DFT results

SnSi3Ge4 in P-43m was studied in SOGGA11, where its average volume per atom equals 23 Å3/atom. Within PBEsol, Cu₂SnAl₃ in Fmm2 is found to have an average volume per atom of 16 Å3/atom.